tetragonal Ba2SrZn (space group P4mm, No. 99)
functional: GGA-PBEsol
lowest optical phonon at the zone centre (negative if imaginary): 36.47 cm⁻¹

tetragonal ordered Hf0.25Zr0.75N (space group P4/mmm, No. 123)
functional: r²SCAN
lattice constant a: 3.234 Å
lattice constant c: 9.137 Å
density: 8.832 g/cm³
mean distance to the nearest neighbour: 2.267 Å
shortest distance between two atoms: 2.251 Å

trigonal Hf6VSb2 (space group P31m, No. 157), neutral hafnium-site vacancy (14-fold site), calculated in a cell of 27 atoms
functional: r²SCAN
largest shift of a host atom: 2.410 Å

TiPdNiAu, (100)-oriented film, ~8 Å thick, outermost Au replaced by Cd
functional: HSE
work function: 4.23 eV

SnS2 (space group I-42d), (110) surface, 10.1 Å film
functional: HSE
calculated band gap: 2.73 eV
experiment: SnS2 (P-3m1): band gap 2.1 eV (n-type)

monoclinic potassium iododichloride(001) slab (space group C2/c, No. 15), 8.7 Å slab
functional: sX-LDA
calculated smallest direct gap: 3.352 eV

TiSn4S5Se5, phosphorus substituting for sulfur (site 1 of 5) in a sheet, site fraction 1/10
functional: r²SCAN+rVV10
remark: doubtful
net spin moment of the cell: 0.333 μB
largest spin moment on one atom: 0.081 μB

hexagonal LiBa2AgP2(11-20) slab (space group P-6m2, No. 187), 11.1 Å slab
functional: rev-vdW-DF2
electron affinity: 2.96 eV